First-principles data

Compound & Space group & Theory & Remark & Result \\
\hline
Hg1 Mg2 Mn1 Te4 & No. 156 & r²SCAN+rVV10 & not the ground state & formation energy from the elements -0.7 eV per atom \\
Cd5 Mg2 S1 Te6 & No. 160 & DFT (PBEsol) & - & V/N 32 Å^3/atom \\